With r2SCAN+rVV10//rev-vdW-DF2, we obtain for the loss of one H atom from adsorbed C₂H₆ to the Al/Rh-terminated RhAl(110) surface, leaving C₂H₅* and H* (remark: the same calculation in rev-vdW-DF2 missed its lab check) an activation barrier relative to the adsorbed reactant of 0.78 eV and an energy of the activated complex relative to the reactant in the gas phase of 0.48 eV.
With HSE06 ΔSCF on r2SCAN+rVV10 geometries, we obtain for a Hf atom (in Cl3Hf; bonded to 3 Cl, and to 3 O of the surface) of the adsorbed product of the step O-H* + HfCl4 → O-HfCl3* + HCl on GaN(0001), with OH on three in four of the top Ga atoms and H2O on the rest (coverage 0.95 per nm²) (remark: its lab check passed, but had no case like this; the slab has an unscreened polarization field; the surface is metastable, as it has a lower form; the slab's own field lowers the top's lines by roughly 0.2 eV against the substrate's; its calibration, in a metal, may not carry over; the product may have lower forms; less sure for a transition metal in a compound) a binding energy Eb of the hafnium 4f7/2 level with respect to the vacuum level of the surface without adsorbates (calibrated to one measured line) of 22.07 eV.
Calculations on an O atom (bonded to 2 In and 1 Ga; 3.52 Å from the defect) at interstitial H (charge +1; as a hydroxyl; nearest metals Zn at 2.6 Å, Ga at 2.6 Å, Zn at 2.7 Å, In at 2.8 Å and In at 3.2 Å) in amorphous InGaZnO₄ generated with a cooling rate of 3 K/ps with r2SCAN meta-GGA (remark: such values missed their lab check; a learned potential made the glass; includes a lasting rearrangement of the glass) yield a ¹⁷O quadrupolar coupling constant C_Q of 4.58 MHz and an EFG tensor asymmetry of 0.60.
With r2SCAN molecular dynamics, we obtain for the recoil ejection of SiH from the surface of α-cristobalite SiO2(101) with 4.9 Si-H per nm² (1.63 nm² cell, 0 K, one simulation of a 23.13 eV kick along the outward normal to the whole SiH unit, which is anchored by 3 Si-O bonds and whose Si sits 1.35 Å below the top atom) a normal component of the SiH kinetic energy after 55.09 fs of 1.91 eV, a normal component of the SiH kinetic energy after 69.96 fs of 1.49 eV and a normal component of the SiH kinetic energy after 86.58 fs of 1.28 eV.
With r2SCAN-D4//ωB97X-D3(BJ), we obtain for the gas-phase dissociative ionization e⁻ + MnBr(CO) → MnBr + CO⁺ + 2 e⁻ (remark: not checked against measurements) a thermodynamic energy threshold E_thr at 0 K of 14.79 eV.
Calculations on the decomposition of surface-bound BH₂Br to surface-bound BHBr and hydrogen adatom on Mo(110) with rev-vdW-DF2 yield a breaking B-H bond distance at the TS of 1.85 angstrom, a modulus of the imaginary harmonic frequency of the transition structure on a rigid slab of 703 1/cm, a net charge on the adsorbate at the saddle point (Bader partitioning) of -0.94 e and a ΔZPE‡ (forward) of -0.11 eV.
With rev-vdW-DF2, we obtain for Ni(CH2CCH2)Cp adsorbed on Ni-terminated δ-Ni2Si(100) (axes b < a < c) a sum of net atomic Bader charges over the adsorbate of -0.82 e, an adsorption-induced work function change at a coverage of one adsorbate per 1.05 nm² of -0.78 eV and a largest harmonic frequency of the adsorbed species of 3090 1/cm.
With r2SCAN-D4//ωB97X-D3(BJ), we obtain for gaseous Hmmp (name: 1-methoxy-2-methyl-2-propanol) (remark: this method's mean absolute error is over its lab check's limit) a vertical IE of 9.25 eV.
With G₀W₀@r2SCAN + r2SCAN relaxation energies, we obtain for B on O's site in α-Al2O3 (R-3c) (remark: the host's gap may be too narrow; not converged with the cell's size; not checked against measurements) a (0/-1) defect level above the top of the valence band of 5.76 eV and a (-1/-2) defect level above the top of the valence band of 7.11 eV.
Calculations on hydrolytic Si–N scission by the acid H₃O⁺(aq) in a Si(NH₂)₂(OH)-NH₂ cluster representing silicon nitride (plus 3 explicit H2O, etchant conc. 1 M, proceeding associatively) with r2SCAN-D4/SMD//B3LYP-D4 (remark: this method missed its lab check) yield a Gibbs free energy of the reactant complex relative to the separated reactants at 25 °C of -26.6 kJ/mol, a ΔG‡(TS1) vs. separated reactants (Si–O formation, 25 °C) of -5.7 kJ/mol, a free energy at 25 °C of the second activated complex (3 hydrogen transfers) relative to the sum of the individual reactant free energies of -20.5 kJ/mol, a Gibbs energy ΔG of the 2nd intermediate (addition complex) relative to the infinitely separated reactants at 25 °C of -90.3 kJ/mol, a ΔG(TS3, Si–N cleavage) vs. separated reactants at 25 °C of -56.1 kJ/mol and a G_rel of the product complex (25 °C, reference: infinitely separated reactants) of -135.7 kJ/mol.
With r2SCAN meta-GGA, we obtain for a Ga atom (bonded to 4 O; 3.97 Å from the defect) at an O vacancy holding two H (charge 0; as two H on metals; the missing O was bonded to 1 In and 2 Ga; nearest metals Ga at 1.8 Å, In at 2.1 Å, Ga at 2.5 Å, Zn at 3.3 Å and Ga at 3.4 Å) in In-Ga-Zn oxide (amorphous, 2:3:1 metal atomic ratio) (remark: such values missed their lab check; a learned potential made the glass) a ⁷¹Ga NMR quadrupolar coupling parameter C_Q of -12.6 MHz and an EFG tensor asymmetry of 0.82.
With LAK on r2SCAN geometries, we obtain for an O atom (bonded to 2 In and 1 Ga; 3.94 Å from the defect) at interstitial H (charge +1; as a hydroxyl; nearest metals Zn at 2.5 Å, In at 2.6 Å, In at 2.7 Å, In at 2.9 Å and In at 3.2 Å) in In-Ga-Zn oxide (amorphous, 2:1:1 metal atomic ratio) (remark: such values missed their lab check; a learned potential made the glass) a ¹⁷O quadrupolar coupling constant C_Q of 4.21 MHz.